formula; system; theory; remark; result
aluminum nitride; Y–Hf complex (Y_Al–Hf_Al), charge -1, spin 1, about Cs symmetry, nucleus: N with 2 Al at 1.80 Å, 1 Hf at 2.12 Å and 1 Y at 2.20 Å, 2.12 Å from the atom with the most spin; HSE06; -; "isotropic ¹⁴N hyperfine coupling a -0.66 MHz; axial ¹⁴N hyperfine coupling b (A∥ = a + 2b) -0.98 MHz; quadrupole coupling eQVzz/h of ¹⁴N -1.00 MHz; field-gradient asymmetry η 0.08; net spin on the atom (in its Voronoi cell) 0.118 electrons; net p spin on the atom (in its PAW sphere) 0.021 electrons"
hexagonal boron nitride; B vacancy, at the measured lattice, charge 0, spin 1/2, about C2v symmetry, nucleus: N with 3 B at 1.44 to 1.45 Å, 2.38 Å from the atom with the most spin, mean of 4 alike; DD-PBE0 on HSE06 geometries; may be spin-contaminated; "isotropic ¹⁴N hyperfine coupling a 13.0 MHz; axial ¹⁴N hyperfine coupling b (A∥ = a + 2b) 2.70 MHz; net spin on the atom (in its Voronoi cell) 0.041 electrons"